## Ga2La (space group P6/mmm), -2.4% biaxial strain in the (11-20) plane
r²SCAN results
density of states within about 0.2 eV of the Fermi level: 0.452 states/eV per atom
mean Fermi velocity: 5.208 10⁵ m/s
energy relative to the unstrained cell: 15.09 meV/atom
mean in-plane stress, positive in tension: -4.279 GPa

## CoGaMnTi (space group F-43m)
AM05 results
density of states within about 0.2 eV of the Fermi level: 1.065 states/eV per atom
mean Fermi velocity: 1.326 10⁵ m/s
spin polarisation near the Fermi level: -88.93 %
largest spin moment on one atom: 0.856 μB